{"formula": "clean GaP(110) surface", "case": "neutral S atom on P's site, slab model with a 1.25 nm² lateral cell", "xc": "HSE06-D3(BJ)//r2SCAN+rVV10", "remark": "r2SCAN+rVV10 missed its lab check; its electronic state is in doubt; may include the trapping of the dopant's carrier", "ΔE_seg from layer 6 to the surface layer, negative when the atom prefers the surface layer [eV]": -1.07, "E(layer 2) − E(layer 6) [eV]": -0.40, "6th-to-3rd-layer segregation energy, negative when segregation is favoured [eV]": -0.33, "E_seg, 6th → 4th layer (negative if favorable) [eV]": -0.26}
{"formula": "clean GaP(110) surface", "case": "neutral Bi atom on P's site, slab model with a 1.25 nm² lateral cell", "xc": "HSE06-D3(BJ)//r2SCAN+rVV10", "remark": "r2SCAN+rVV10 missed its lab check", "ΔE_seg from layer 6 to the surface layer, negative when the atom prefers the surface layer [eV]": -1.24, "E(layer 2) − E(layer 6) [eV]": -0.16, "6th-to-3rd-layer segregation energy, negative when segregation is favoured [eV]": -0.17, "E_seg, 6th → 4th layer (negative if favorable) [eV]": -0.05}
{"formula": "clean GaN(10-10)", "case": "neutral Sb atom on N's site, 1.32 nm² cell", "xc": "RPBE//r2SCAN+rVV10", "remark": "r2SCAN+rVV10 missed its lab check", "ΔE_seg from layer 6 to the surface layer, negative when the atom prefers the surface layer [eV]": -5.58, "E_seg, 6th → 4th layer (negative if favorable) [eV]": -0.23}
{"formula": "clean AlAs(110) surface", "case": "neutral Mg atom on Al's site, slab model with a 1.36 nm² lateral cell", "xc": "RPBE//r2SCAN+rVV10", "remark": "r2SCAN+rVV10 missed its lab check; may include the trapping of the dopant's carrier", "ΔE_seg from layer 6 to the surface layer, negative when the atom prefers the surface layer [eV]": -0.38, "E(layer 2) − E(layer 6) [eV]": 0.04, "6th-to-3rd-layer segregation energy, negative when segregation is favoured [eV]": -0.01, "E_seg, 6th → 4th layer (negative if favorable) [eV]": 0.00}